Calculated properties

- θ-alumina, Al-site vacancy adjacent to a N-for-O substitution, charge -1, spin 1/2, on the Al site with 4 O at a mean 1.77 Å and the O site with 3 Al at a mean 1.79 Å, about C1 symmetry, nucleus: O with 1 N at 1.35 Å and 1 Al at 1.95 Å, 1.35 Å from the atom with the most spin: HSE06 (remark: this charge is never the stable one) net p spin on the atom (in its PAW sphere) 0.252 electrons
- amorphous SiO2 with 4.1 OH per nm², reaction O-H* + O-Al(OMe)2* → (O)2Al(OMe)* + MeOH (later ligand exchange; following O-H* + Al(OMe)3 → O-Al(OMe)2* + MeOH; the grafted Al is bonded to one O and one OH of the surface), 1.45 nm² cell: HSE06-D3(BJ)//r2SCAN+rVV10 with a ωB97M-V cluster correction (remark: r2SCAN+rVV10 missed its lab check on barriers; one patch of a glass that a learned potential made) activation barrier 0.23 eV, reverse barrier (from the adsorbed products) 0.36 eV, overall barrier (largest rise from any state to a later one, desorption included) 1.67 eV
- HF* decomposition to F* + H* on Si-terminated ZrSi2(021) (axis convention c < a < b): harmonic transition-state theory on optB88-vdW//rev-vdW-DF2 (remark: the same calculation in rev-vdW-DF2 missed its lab check on barriers) log10 of the forward rate constant in s⁻¹ (200 °C) 13.0, log10 of the forward rate constant in s⁻¹ (300 °C) 13.1, log10 of the forward rate constant in s⁻¹ (400 °C) 13.1, log10 of the backward rate constant in s⁻¹ (300 °C, per site at unit coverages) -0.9, log10 of the reaction probability per collision from the gas (300 °C) 0.0
- amorphous In-Zn oxide (In:Zn = 1:1), O atom (bonded to 1 In and 2 Zn; 2.96 Å from the defect) at interstitial H (charge +1; as a hydroxyl; nearest metals Zn at 2.5 Å, Zn at 2.6 Å, Zn at 2.6 Å, In at 2.6 Å and In at 2.8 Å): r2SCAN (remark: not checked against measurements; a learned potential made the glass; without the cell's charged background, about 0.2 eV higher per unit of positive charge; with the core hole its sign may differ) initial-state O 1s binding-energy shift (relative to its element's mean in the defect-free film) -0.36 eV, initial-state O 1s binding-energy shift (relative to the same atom without the defect) 0.04 eV